Computed values

Within DD-r²SCAN, Al on Hf's site next to Ta on Hf's site in HfZrO4 [Pc] (an ordered alloy, in its lowest form at each charge) (remark: the supercell may bias an open shell's anisotropy; not checked against measurements) is found to have a lowest principal value of the elastic dipole (positive if it expands the crystal) (charge -1, Fermi level at the valence band top) of -9.3 eV, a middle principal value of the elastic dipole (positive if it expands the crystal) (charge -1, Fermi level at the valence band top) of -7.4 eV and a highest principal value of the elastic dipole (positive if it expands the crystal) (charge -1, Fermi level at the valence band top) of 1.9 eV. H2 adsorbed on Si-terminated Mo3Si(110) precovered with 8.9 Si per nm² (1.35 nm² cell) was studied in optB88-vdW//rev-vdW-DF2 (remark: the same calculation in rev-vdW-DF2 missed its lab check on clean surfaces), where its adsorption energy (negative if bound) equals -0.09 eV. an extra Pt atom in organosilicate glass (SiCOH) with CH2 as a quarter of its bridges (charge -1, Fermi level at mid-gap, mean over cells' lowest sites) was studied in HSE06 on r²SCAN geometries (remark: not checked against measurements; the glass is a bond-switching model), where its solution energy (against a free Pt atom) equals -0.67 eV. Within HSE06, interstitial oxygen near the interface between amorphous Al2O3 and the underlying amorphous InGaZnO4 (amorphous Al2O3 layer, 0.9 Å away from interface 2, bonded to 2 oxygen when the charge is +2 and to 3 aluminum when it is -2) (remark: one site in one model; this method missed its lab check) is found to have an isotropic O-17 hyperfine coupling of the atom with the most spin (charge state -1) of -48.3 MHz. A Zn atom (bonded to 5 O at 1.99 to 2.19 Å; 1.2 Å from the defect's centre; 0.9 Å into the amorphous InGa3Zn2O8 from the interface) at a Ga vacancy with added H (charge 0; 1.5 Å into the amorphous InGa3Zn2O8 from the interface) in a stack of amorphous Al2O3 on amorphous InGa3Zn2O8 was studied in PBEsol ΔSCF on HSE06 geometries (remark: atoms' shifts narrowly missed their lab check; one small model of the interface; includes a wider rearrangement of the stack; atoms move off their sites), where its core-level Zn 2p binding-energy shift (relative to the mean line inside the amorphous InGa3Zn2O8 without the defect) equals 0.28 eV, its initial-state part of the Zn 2p shift (relative to the mean line inside the amorphous InGa3Zn2O8 without the defect) equals 0.01 eV and its final-state (screening) part of the Zn 2p shift (relative to the mean line inside the amorphous InGa3Zn2O8 without the defect) equals 0.27 eV. the WSi2(112) surface reaction WO2Cl2* → WOCl2* + O* (tetragonal structure, Si-terminated slab, 12.1 at./nm² of preadsorbed O) (A = 1.24 nm²) was studied in rev-vdW-DF2 (remark: this method missed its lab check on clean surfaces' barriers; the surface itself rearranges; the layer rearranges into a higher form than its reference, and a lower one may exist; an adsorbed state may be short-lived; it may split as it lands; the barrier may be far too high, as the path may not begin at the reactant's lowest pose; may include a further rebuilding of the surface; only an estimate, as no saddle converged), where its activation barrier from the adsorbed reactant equals 0.33 eV. An O atom (neighbours Ga at 1.87 Å (which has 5 O), Zn at 1.91 Å (4 O), In at 2.07 Å (6 O); 2.4 Å from the defect) at an O vacancy holding one H (charge +1; as H on metal; the missing O was bonded to 1 In and 2 Ga; nearest metals Ga at 1.9 Å, Ga at 2.2 Å, In at 2.8 Å, In at 3.4 Å and In at 3.5 Å) in a-InGaZnO (In:Ga:Zn = 3:1:1) was studied in LAK on r²SCAN geometries (remark: such values missed their lab check; a learned potential made the glass; the sign means little, as η is near 1), where its quadrupole coupling C_Q of ¹⁷O equals 3.51 MHz and its field-gradient asymmetry η equals 0.92. Within HSE06, a Ga dopant on an Al site next to an Y dopant on an Al site in α-aluminum(III) oxide (charge +1, spin 1/2, about C1 symmetry, nucleus: O with 3 Al at 1.87 to 2.00 Å, with the most spin) is found to have a net p spin on the atom (in its PAW sphere) of 0.574 electrons.